Q: What does PBEsol give for Be-substituted rocksalt MgO (5 Be_Mg per 16-f.u. cell) (stress-free P1 structure, one SQS configuration, axes of the pseudocubic cell with a ≤ b ≤ c) (remark: the same calculation in PBEsol on the r2SCAN+rVV10 structure missed its lab check)?
A: The optical dielectric constant ε_opt (E ∥ a) is 3.17, the clamped-ion permittivity along the b axis is 3.16 and the high-frequency relative permittivity parallel to the c axis is 3.18.

Task: estimate the transition-state theory on optB88-vdW//r2SCAN+rVV10 result for MoCl5 adsorbed on a full inhibitor layer of aniline (bound by aniline → C6H6N* + H*; 1.4 per nm²) on dehydrated surface of amorphous SiO₂ bearing strained, exposed Si centers and 1.4 free OH groups per square nanometer (simulation cell cross-section 1.45 nm²) (remark: not checked against measurements; one patch of a glass that a learned potential made; the slab has a lower form; with estimated vibrations).
Answer: Arrhenius Ea for molecular desorption at 400 °C 1.14 eV, log10(k_des/s⁻¹) for molecular desorption at 250 °C 6.8, log10(k_des/s⁻¹) for molecular desorption at 400 °C 9.3 and log10(k_des/s⁻¹) for molecular desorption at 550 °C 10.8

Task: estimate the r2SCAN result for LuCu4Al8 (I4/mmm).
Answer: a-axis length 8.710 Å and length of lattice vector c 5.061 Å

Task: estimate the PBEsol ΔSCF on r2SCAN geometries result for an Al substitutional complexed with a Pt substitutional in diamond cubic silicon (Fd3̄m, no. 227) (charge -1, atom: Si with 3 Si at 2.31 to 2.36 Å and 1 Pt at 2.33 Å, 2.3 Å from the defect) (remark: such values missed their lab check; the ground state's spin is unsure; one k-point can split like atoms by about 0.3 eV; the frozen core may make Si's shifts 10 to 20% too large).
Answer: binding-energy shift of the Si 2p photoemission peak from its position in the defect-free material -0.82 eV

Task: estimate the r2SCAN result for a Ge atom occupying a Ru lattice site in ruthenium aluminide (RuAl) (Pm3̄m, no. 221).
Answer: relaxation volume in a 216-site supercell 3.2 Å^3, separation between the defect atom and its nearest Al neighbour 2.73 Å and Bader charge of the Ge defect atom -0.86 e

Task: estimate the r2SCAN result for the Si self-interstitial in β-silicon nitride (total magnetic moment 1 μB for q = -1 and 0 μB for q = -2) (remark: such values missed their lab check).
Answer: spectral width of the emission at T = 0 K (h⁺ capture, initial q = -2) 0.52 eV

Task: estimate the harmonic transition-state theory on RPBE//rev-vdW-DF2 result for dissociation of adsorbed SiHF₃ into SiHF₂* and F* on Si-terminated t-MoSi₂(112) (tetragonal).
Answer: log10 of the rate constant of the forward reaction in s⁻¹ at 200 °C 0.5, log10 of the rate constant of the forward reaction in s⁻¹ at 300 °C 2.4, log10 of the rate constant of the forward reaction in s⁻¹ at 400 °C 3.8, log10 of the backward rate constant in site⁻¹ s⁻¹ at 300 °C and unit coverages -3.9 and log10 of the reactive sticking coefficient at 300 °C -13.7

Task: estimate the HSE06 (partly with r2SCAN force constants) + T-matrix result for Pd on Al's site in wurtzite AlN (P63mc) (neutral, 3 unpaired electrons) (remark: not checked against measurements; leaves out scattering by the defect's spin or reorientation).
Answer: ν_res for phonon scattering 3.4 THz

Task: estimate the r2SCAN+rVV10 result for the reaction C=C + H2O → C(OH)-CH of one molecule with one C=C bond in a-C:H (36 at.% H, C₉₆H₅₄) (at one 1.34 Å bond picked as typical, with the attacked C bonded to 1 H and 2 C, and the double bond's other C to 3 C at angles of 117° and 126° to the bond, with the molecule beside it, before it reacts) (remark: the glass is a bond-switching model).
Answer: attacked-C Bader charge -0.09 e, Bader charge of the double bond's other C 0.02 e, q_Bader(O of the molecule) -1.24 e and QTAIM charge of the transferred H atom 0.61 e

Q: What does transition-state theory on optB88-vdW//r2SCAN+rVV10 give for HfCl4 adsorbed on a full inhibitor layer of CF3COOH (bound by CF3COOH → C2O2F3* + ½ H2; 6.1 per nm²), less one molecule per cell, on clean (111) surface of copper (1.48 nm² supercell, gas pressure 10 Pa) (remark: not checked against measurements; it binds more strongly between the inhibitors; rates may be too high at low temperature; with estimated vibrations)?
A: The base-10 logarithm of the equilibrium fractional coverage of the intact adsorbate at 250 °C, without reactions is -5.8.

Task: estimate the ωB97M-V//ωB97X-D3(BJ) result for the gas-phase electron-impact dissociative ionization e + RuHCl → RuH⁺ + Cl + 2e (remark: not checked against measurements; a ground state's spin is unsure).
Answer: thermochemical threshold at 0 K 11.68 eV

Task: estimate the r2SCAN result for a Zn atom (bonded to 4 O; 3.73 Å from the defect) at interstitial H (charge -1; as a hydroxyl; nearest metals Zn at 2.5 Å, Zn at 2.6 Å, Zn at 2.7 Å, In at 2.8 Å and Zn at 3.0 Å) in amorphous In-Zn-O with In:Zn = 1:1 (remark: such values missed their lab check; a learned potential made the glass; it may ionize in a larger cell; metals trap two of the electrons, and in HSE06 such forms are almost never as stable as charge +1; includes a lasting rearrangement of the glass).
Answer: ⁶⁷Zn NMR quadrupolar coupling parameter C_Q 25.5 MHz and EFG asymmetry parameter η 0.81